According to ωB97M-V/SMD//B3LYP-D4, the third intermediate in the aqueous cleavage of the Ge-O bond of GeF3-OGe(OH)3 (a cluster model of GeO2) by HF (3 further explicit waters, etchant at 1 mol/L, associative path; at this point: adduct) has a bond order (Wiberg) of the Ge–O linkage to the departing fragment of 0.43, a q_IAO(central Ge) of 1.87 e and an IAO charge on the leaving O of -0.79 e.
According to ωB97M-V/SMD//B3LYP-D4, the second transition state for cleavage of the Ge–O bond in the GeO2 cluster model GeCl(OH)2-OGeH3 by OH⁻ in water (3 further explicit waters, etchant at 1 mol/L, associative path; at this point: 2 H transfers) has a bond order (Wiberg) of the Ge–O linkage to the departing fragment of 0.43, a q_IAO(central Ge) of 1.58 e and an IAO charge on the leaving O of -0.81 e.
At the ωB97M-V/SMD//B3LYP-D4 level, the second transition state for cleavage of the Ge–O bond in the GeO2 cluster model GeF3-OGe(OH)3 by HF2⁻ in water (3 further explicit waters, etchant at 1 mol/L, associative path; at this point: Ge-O forms) shows a bond order (Wiberg) of the Ge–O linkage to the departing fragment of 0.69, a q_IAO(central Ge) of 1.90 e, an IAO charge on the leaving O of -0.92 e and a Wiberg bond order (WBO) of the forming germanium–oxygen bond of 0.04.
According to ωB97M-V/SMD//B3LYP-D4, the first intermediate in the aqueous cleavage of the Ge-O bond of Ge(OH)2F-OSiH3 (a cluster model of SiGe's oxide) by HF with H3O⁺ (3 further explicit waters, etchant at 1 mol/L, its parts already together, associative path; at this point: adduct) has a bond order (Wiberg) of the Ge–O linkage to the departing fragment of 0.64, a q_IAO(central Ge) of 1.82 e and an IAO charge on the leaving O of -0.95 e.
At the ωB97M-V/SMD//B3LYP-D4 level, the third transition state in the aqueous cleavage of the Ge-O bond of GeCl2(OH)-OGeH3 (a cluster model of GeO2) by water (3 further explicit waters, in pure water, associative path; at this point: H transfer) shows a bond order (Wiberg) of the Ge–O linkage to the departing fragment of 0.54, a q_IAO(central Ge) of 1.46 e and an IAO charge on the leaving O of -0.84 e.
According to ωB97M-V/SMD//B3LYP-D4, the intermediate in the aqueous cleavage of the Ge-O bond of Ge(OH)3-OSiH3 (a cluster model of SiGe's oxide) by OH⁻ (3 further explicit waters, etchant at 1 mol/L, associative path; at this point: adduct) has a bond order (Wiberg) of the Ge–O linkage to the departing fragment of 0.55, a q_IAO(central Ge) of 1.71 e and an IAO charge on the leaving O of -1.02 e.
According to ωB97M-V/SMD//B3LYP-D4, the first transition state in the aqueous cleavage of the Ge-O bond of Ge(OH)3-OGe(OH)3 (a cluster model of GeO2) by OH⁻ (3 further explicit waters, etchant at 1 mol/L, associative path; at this point: Ge-O forms and H transfer) has a bond order (Wiberg) of the Ge–O linkage to the departing fragment of 0.69, a q_IAO(central Ge) of 1.71 e, an IAO charge on the leaving O of -0.96 e and a Wiberg bond order (WBO) of the forming germanium–oxygen bond of 0.39.
According to ωB97M-V/SMD//B3LYP-D4, the second transition state in the aqueous cleavage of the Ge-O bond of GeCl3-OGeH3 (a cluster model of GeO2) by acid hydrolysis with H3O⁺ (3 further explicit waters, etchant at 1 mol/L, associative path; at this point: H transfer) has a bond order (Wiberg) of the Ge–O linkage to the departing fragment of 0.63, a q_IAO(central Ge) of 1.27 e and an IAO charge on the leaving O of -0.79 e.
At the ωB97M-V/SMD//B3LYP-D4 level, the fourth intermediate in the aqueous cleavage of the Ge-O bond of GeF3-OGe(OH)3 (a cluster model of GeO2) by HF (3 further explicit waters, etchant at 1 mol/L, associative path; at this point: adduct) shows a bond order (Wiberg) of the Ge–O linkage to the departing fragment of 0.32, a q_IAO(central Ge) of 1.85 e and an IAO charge on the leaving O of -0.77 e.
According to ωB97M-V/SMD//B3LYP-D4, the first intermediate in the aqueous cleavage of the Ge-O bond of Ge(OH)3-OH by HCl (3 further explicit waters, etchant at 1 mol/L, its parts already together, associative path; at this point: adduct) has a bond order (Wiberg) of the Ge–O linkage to the departing fragment of 0.71, a q_IAO(central Ge) of 1.64 e, an IAO charge on the leaving O of -0.83 e and a Wiberg bond index (WBI) for the new Ge-Cl bond of 0.47.
At the ωB97M-V/SMD//B3LYP-D4 level, the first transition state in the aqueous cleavage of the Ge-O bond of Ge(OH)3-OSi(OH)3 (a cluster model of SiGe's oxide) by F⁻ (3 further explicit waters, etchant at 1 mol/L, associative path; at this point: Ge-F forms) shows a bond order (Wiberg) of the Ge–O linkage to the departing fragment of 0.73, a q_IAO(central Ge) of 1.76 e, an IAO charge on the leaving O of -0.98 e and a Wiberg bond order (WBO) of the forming germanium–fluorine bond of 0.15.
According to ωB97M-V/SMD//B3LYP-D4, the first transition state in the aqueous cleavage of the Ge-O bond of Ge(OH)3-OSiH3 (a cluster model of SiGe's oxide) by NH2OH (by its O) (3 further explicit waters, etchant at 1 mol/L, associative path; at this point: Ge-O forms) has a bond order (Wiberg) of the Ge–O linkage to the departing fragment of 0.68, a q_IAO(central Ge) of 1.75 e, an IAO charge on the leaving O of -0.98 e and a Wiberg bond order (WBO) of the forming germanium–oxygen bond of 0.12.
According to ωB97M-V/SMD//B3LYP-D4, the first transition state in the aqueous cleavage of the Ge-O bond of Ge(OH)2F-OGe(OH)3 (a cluster model of GeO2) by H3PO4 (3 further explicit waters, etchant at 1 mol/L, associative path; at this point: Ge-O forms) has a bond order (Wiberg) of the Ge–O linkage to the departing fragment of 0.78, a q_IAO(central Ge) of 1.84 e, an IAO charge on the leaving O of -0.93 e and a Wiberg bond order (WBO) of the forming germanium–oxygen bond of 0.08.
At the ωB97M-V/SMD//B3LYP-D4 level, the second intermediate in the aqueous cleavage of the Ge-O bond of Ge(OH)F2-OGe(OH)3 (a cluster model of GeO2) by HF with H3O⁺ (3 further explicit waters, etchant at 1 mol/L, its parts already together, associative path; at this point: adduct) shows a bond order (Wiberg) of the Ge–O linkage to the departing fragment of 0.52, a q_IAO(central Ge) of 1.82 e and an IAO charge on the leaving O of -0.89 e.
According to ωB97M-V/SMD//B3LYP-D4, the second transition state in the aqueous cleavage of the Ge-O bond of Ge(OH)2F-OSiH3 (a cluster model of SiGe's oxide) by HCl (3 further explicit waters, etchant at 1 mol/L, its parts already together, associative path; at this point: H transfer) has a bond order (Wiberg) of the Ge–O linkage to the departing fragment of 0.44, a q_IAO(central Ge) of 1.62 e and an IAO charge on the leaving O of -0.88 e.
At the ωB97M-V/SMD//B3LYP-D4 level, the first intermediate in the aqueous cleavage of the Ge-O bond of GeCl(OH)2-OGeH3 (a cluster model of GeO2) by HF with H3O⁺ (3 further explicit waters, etchant at 1 mol/L, its parts already together, associative path; at this point: adduct) shows a bond order (Wiberg) of the Ge–O linkage to the departing fragment of 0.70, a q_IAO(central Ge) of 1.66 e, an IAO charge on the leaving O of -0.89 e and a Wiberg bond index (WBI) for the new Ge-F bond of 0.48.
At the ωB97M-V/SMD//B3LYP-D4 level, the second intermediate in the aqueous cleavage of the Ge-O bond of GeCl2(OH)-OGeH3 (a cluster model of GeO2) by F⁻ (3 further explicit waters, etchant at 1 mol/L, associative path; at this point: adduct) shows a bond order (Wiberg) of the Ge–O linkage to the departing fragment of 0.65, a q_IAO(central Ge) of 1.48 e, an IAO charge on the leaving O of -0.91 e and a Wiberg bond index (WBI) for the new Ge-F bond of 0.48.
At the ωB97M-V/SMD//B3LYP-D4 level, the intermediate in the aqueous cleavage of the Ge-O bond of GeH2(GeH3)-OH (a cluster model of germanium) by F⁻ (3 further explicit waters, etchant at 1 mol/L, associative path; at this point: adduct) shows a bond order (Wiberg) of the Ge–O linkage to the departing fragment of 0.54, a q_IAO(central Ge) of 0.71 e, an IAO charge on the leaving O of -0.91 e and a Wiberg bond index (WBI) for the new Ge-F bond of 0.25.
According to ωB97M-V/SMD//B3LYP-D4, the first intermediate in the aqueous cleavage of the Ge-O bond of Ge(OH)2F-OSiH3 (a cluster model of SiGe's oxide) by HCl (3 further explicit waters, etchant at 1 mol/L, its parts already together, associative path; at this point: adduct) has a bond order (Wiberg) of the Ge–O linkage to the departing fragment of 0.73, a q_IAO(central Ge) of 1.66 e, an IAO charge on the leaving O of -0.97 e and a Wiberg bond index (WBI) for the new Ge-Cl bond of 0.56.
At the ωB97M-V/SMD//B3LYP-D4 level, the second transition state in the aqueous cleavage of the Ge-O bond of Ge(OH)3-OH by F⁻ (3 further explicit waters, etchant at 1 mol/L, associative path; at this point: 2 H transfers) shows a bond order (Wiberg) of the Ge–O linkage to the departing fragment of 0.43, a q_IAO(central Ge) of 1.76 e and an IAO charge on the leaving O of -0.73 e.
According to ωB97M-V/SMD//B3LYP-D4, the fifth transition state in the aqueous cleavage of the Ge-O bond of GeF3-OSiH3 (a cluster model of SiGe's oxide) by H3PO4 (3 further explicit waters, etchant at 1 mol/L, associative path; at this point: Ge-O breaks) has a bond order (Wiberg) of the Ge–O linkage to the departing fragment of 0.06, a q_IAO(central Ge) of 1.87 e and an IAO charge on the leaving O of -0.86 e.
At the ωB97M-V/SMD//B3LYP-D4 level, the second transition state in the aqueous cleavage of the Ge-O bond of GeF3-OSiH3 (a cluster model of SiGe's oxide) by H2O2 (keeping its O-O bond) (3 further explicit waters, etchant at 1 mol/L, associative path; at this point: Ge-O forms) shows a bond order (Wiberg) of the Ge–O linkage to the departing fragment of 0.68, a q_IAO(central Ge) of 1.85 e, an IAO charge on the leaving O of -0.97 e and a Wiberg bond order (WBO) of the forming germanium–oxygen bond of 0.05.
At the ωB97M-V/SMD//B3LYP-D4 level, the second transition state in the aqueous cleavage of the Ge-O bond of GeCl2(OH)-OGeH3 (a cluster model of GeO2) by acid hydrolysis with H3O⁺ (3 further explicit waters, etchant at 1 mol/L, associative path; at this point: H transfer) shows a bond order (Wiberg) of the Ge–O linkage to the departing fragment of 0.62, a q_IAO(central Ge) of 1.45 e and an IAO charge on the leaving O of -0.80 e.
At the ωB97M-V/SMD//B3LYP-D4 level, the fourth transition state in the aqueous cleavage of the Ge-O bond of Ge(OH)F2-OGe(OH)3 (a cluster model of GeO2) by OH⁻ (3 further explicit waters, etchant at 1 mol/L, associative path; at this point: Ge-O forms) shows a bond order (Wiberg) of the Ge–O linkage to the departing fragment of 0.61, a q_IAO(central Ge) of 1.78 e, an IAO charge on the leaving O of -0.96 e and a Wiberg bond order (WBO) of the forming germanium–oxygen bond of 0.09.